First-principles data

- trigonal Zr2TiC3 (P-3m1): DFT (PBEsol) electron-phonon resistivity at 300 K 16.7 uOhm cm
- trigonal W2Ta (P-3m1): DFT (r2SCAN) (remark: doubtful) average Fermi velocity 7.376 10⁵ m/s
- tetragonal ordered Sc0.5In0.5N (P4/mmm), (001) in-plane biaxial strain of -3%: DFT (r2SCAN) mean atomic volume 11.7 Å^3/atom
- trigonal ordered AlSb0.5P0.5 (P3m1): PET-OMAD-S (machine-learned potential) mean atomic volume 24.5 Å^3/atom
- merenskyite (palladium ditelluride): DFT (PBE) (remark: without LO-TO splitting) highest phonon wavenumber at q = 0 (without LO–TO splitting) 178 cm^-1
- Pt2Si3 (P-3m1): DFT (PBEsol) density of electronic states g(E) within roughly 0.2 eV on either side of the Fermi level 0.432 states/eV per atom
- hexagonal La2O2S (P-3m1), +4.5% biaxial strain in the (0001) plane: PET-OMAD-S+D3(BJ) (machine-learned potential) average lattice thermal conductivity at 300 K 2.244 W/(m K), lattice thermal conductivity perpendicular to the c axis at 300 K 2.156 W/(m K), c-axis κ_lat at 300 K 2.418 W/(m K), average κ_L at 300 K (isotopically pure) 2.245 W/(m K) [measured: unstrained La2O2S (hexagonal, P-3m1): thermal conductivity 0.05 W/(cm K) (single crystal)]
- B4 zinc oxide, (0001) in-plane biaxial strain of -1%: DFT (PBEsol) ε_⊥ (normal to the (0001) plane) 1.005 %